| compound | case | theory | remark | I_IR per cell (E ⊥ surface) [km/mol] |
|---|---|---|---|---|
| α-cristobalite SiO2(101) slab bearing 4.9 single silanols (≡Si-OH) per square nanometer of surface | band of the bend of OH bonded to Si (mixed with the Si-O stretch of OH bonded to Si; motion of the slab's own bonds; the 3rd highest in wavenumber of 3 such; 2 modes per cell) at the reacting site before the step Hf-O-H* + ZrCl4 → Hf-O-ZrCl3* + HCl (earlier: HfCl4 binds at O-H and loses Cl as HCl, then H2O replaces the grafted group's Cl with OH, releasing HCl (three times)), simulation cell of 1.6 nm² | r2SCAN+rVV10 | not checked against measurements | 54 |